When B_Ga in zinc-blende GaP in F-43m, cubic is calculated with DFT-HSE06, the stable dopant charge state q (the only one) is 0.00 e. When Cr on Sn's site in α-SnO in P4/nmm is calculated with DD-RSH-CAM (remark: a further charge may be stable; this method missed its lab check), the stable dopant charge state q (the only one) is 0.00 e. When Fe_Cd in zinc-blende CdTe in F-43m, cubic is calculated with DFT-HSE06 (remark: this method missed its lab check), the stable dopant charge state q (the only one) is 0.00 e. When interstitial Na in B4C in Cm is calculated with DFT-HSE06 (remark: a lower state may be missing; the carriers may be the host's own; a further charge may be stable; this method missed its lab check), the stable dopant charge state q (the only one) is 1 e. When Sb_P in cubic BP is calculated with DD-RSH-CAM, the stable dopant charge state q (the only one) is 0.00 e. When In_Al in CuAu-I GaAlAs2 (an ordered alloy) is calculated with DFT-HSE06, the stable dopant charge state q (the only one) is 0.00 e. When Pb_Ge in tetragonal GeO2 is calculated with r2SCAN with HSE06 band edges, the stable dopant charge state q (the only one) is 0.00 e. We ran DFT-HSE06 on B_Al in In3AlAs4 in P-43m, cubic (an ordered alloy) and found that its stable dopant charge state q (the only one) is 0.00 e. We ran r2SCAN with HSE06 band edges on Er on Hf's site in HfO2 in P42/nmc (remark: a further charge may be stable; this method missed its lab check) and found that its stable dopant charge state q (the only one) is -1 e. When Y_Ga in wurtzite GaN is calculated with DD-RSH-CAM, the stable dopant charge state q (the only one) is 0.00 e. When S_Te in 2H-MoTe2 in P63/mmc, hexagonal is calculated with DD-RSH-CAM, the stable dopant charge state q (the only one) is 0.00 e. When Mo_W in 2H-WS2 is calculated with r2SCAN+rVV10 with HSE06 band edges, the stable dopant charge state q (the only one) is 0.00 e. When O_i in 2H-WSe2 in P63/mmc, hexagonal is calculated with r2SCAN+rVV10 with HSE06 band edges (remark: a further charge may be stable; a lower state may be missing), the stable dopant charge state q (the only one) is 0.00 e. When Al_B in cubic BAs is calculated with r2SCAN with HSE06 band edges, the stable dopant charge state q (the only one) is 0.00 e. When Hf on Zr's site in monoclinic ZrO2 in P21/c is calculated with r2SCAN with HSE06 band edges (remark: a further charge may be stable), the stable dopant charge state q (the only one) is 0.00 e. When Zr on Si's site in 3C-SiC in F-43m is calculated with DFT-HSE06, the stable dopant charge state q (the only one) is 0.00 e. We ran DD-RSH-CAM on Mg_Cd in wurtzite CdSe in P63mc, hexagonal and found that its stable dopant charge state q (the only one) is 0.00 e. We ran DFT-HSE06 on Ar_i in β-Si3N4 (remark: a lower state may be missing; this method missed its lab check) and found that its stable dopant charge state q (the only one) is 0.00 e. We ran DFT-HSE06 on O_Se in 3R-InSe (on the 3a site with 3 In neighbours at a mean 2.65 Å) and found that its stable dopant charge state q (the only one) is 0.00 e. When B on Bi's site in rhombohedral Bi2Te3 in R-3m is calculated with DD-RSH-CAM (remark: a further charge may be stable; this method missed its lab check), the stable dopant charge state q (the only one) is 0.00 e. We ran DFT-HSE06 on Er on In's site in zinc-blende InAs in F-43m (remark: this method missed its lab check) and found that its stable dopant charge state q (the only one) is 0.00 e. When N_As in zinc-blende GaAs in F-43m, cubic is calculated with DD-RSH-CAM, the stable dopant charge state q (the only one) is 0.00 e. When P_Sb in zinc-blende AlSb is calculated with DD-RSH-CAM, the stable dopant charge state q (the only one) is 0.00 e. When Ar_i in cuprite Cu2O is calculated with r2SCAN with HSE06 band edges (remark: a lower state may be missing; a further charge may be stable), the stable dopant charge state q (the only one) is 0.00 e.